First-principles data

compound & symmetry & case & functional & remark & result \\
\hline
Si2 Ti1 & Fddd & C54, lattice parameters b < a < c, under purely uniaxial tensile stress in the [100] direction & r2SCAN & not checked against measurements & engineering strain at the peak of the tensile stress–strain curve 11.2 % \\
substrate-free HfO$_{2}$ film with a thickness of 3 cation layers, cut parallel to the (001) plane of the polar Pca21 crystal & - & bulk P ∥ c, clean slab & one-shot HSE06 on r2SCAN+rVV10 orbitals and geometries & not checked against measurements & ΔE$_{bulk}$ of the parent phase relative to the m-phase (P21/c) 71.9 meV per cation \\
gas-phase ligand-exchange TS for SiH$_{3}$N(CH$_{3}$)$_{2}$ + SiH$_{2}$I$_{2}$ → SiH$_{3}$I + SiH$_{2}$IN(CH$_{3}$)$_{2}$ & - & singlet-state reaction & ωB97X-D3(BJ) & - & abs(ν$_{imag}$) 251 1/cm; Hirshfeld group charge Q of the atoms originating from the first reactant 0.16 e \\
Si in place of one Al atom in the top plane of the Al-terminated RuAl(100) surface & - & - & BEEF-vdW on rescaled rev-vdW-DF2 geometries & the same calculation in rev-vdW-DF2 missed its lab check on pure metals & Si_Al defect formation energy with chemical potentials from solid Si and solid Al 0.11 eV; segregation energy relative to the equivalent site 5.8 Å below the surface (negative if this site is favored) 0.44 eV \\
Si dangling bond back-bonded to three O atoms near the Si(001)/SiO$_{2}$ interface, model 2 & - & 2.6 Å into the amorphous SiO2 from interface 1, total charge 0, reaction: Si• + HF → Si-F + H & LC-ωPBE + transition-state theory with a kT/h prefactor & one path at one site in one model; the released atom ends up bonded, not free; may include a change elsewhere in the stack; the reactants have a lower arrangement; not checked against measurements & log10(k$_{f}$/s⁻¹) with zero-point energy correction at 125 °C 5.0; log10(k$_{f}$/s⁻¹) with zero-point energy correction at 400 °C 8.5 \\
SiH$_{3}$_ads → SiH$_{2}$_ads + H_ads on silicon-terminated tetragonal MoSi$_{2}$(112) & - & - & r2SCAN+rVV10//rev-vdW-DF2 & the same calculation in rev-vdW-DF2 missed its lab check; the saddle has no imaginary mode on a rigid slab & activation energy from the adsorbed reactant 0.24 eV \\
amorphous Al$_{2}$O$_{3}$ with a surface OH density of 7.2 nm⁻² & - & surface Al atom (bonded to 4 O, and to O of the adsorbate; 2.4 Å below the adsorbate-free surface's top heavy atom) beside reacted atomic O (turned into HO2 (with OH from the slab, on Al)), adsorbate coverage of 0.90 per nm² & PBEsol ΔSCF on r2SCAN+rVV10 geometries & one small patch, and a learned potential made the glass; the surface is metastable, as it has a lower form; its calibration, in a metal, may not carry over; other products may be lower & Al 2p3/2 binding energy (referenced to the vacuum level of the adsorbate-free surface, calibrated to one measured line) 79.57 eV \\
amorphous Si3N4 with 4.3 NH2 and 4.3 NH per nm² & - & reaction N-H* + Ru(EtCp)(NC4H4) → N-Ru(NC4H4)* + EtCpH (Ru(EtCp)(NC4H4) = (ethylcyclopentadienyl)(pyrrolyl)ruthenium), 1.16 nm² cell, gas at 10 Pa & transition-state theory on r2SCAN+rVV10 & this method missed its lab check on sticking probabilities; a structure isn't fully relaxed; its edge-sharing tetrahedra may be unusually reactive; one patch of a glass that a learned potential made; the product can fall back, so it assumes a further step that takes 1 s; the slab has a lower form; with estimated vibrations & log10 of the net turnover frequency in s⁻¹ at 150 °C, neglecting competing reactions -24.8; log10 of the net turnover frequency in s⁻¹ at 250 °C, neglecting competing reactions -22.9; log10 of the net turnover frequency in s⁻¹ at 350 °C, neglecting competing reactions -21.4; log10 of the net turnover frequency in s⁻¹ at 450 °C, neglecting competing reactions -18.5 \\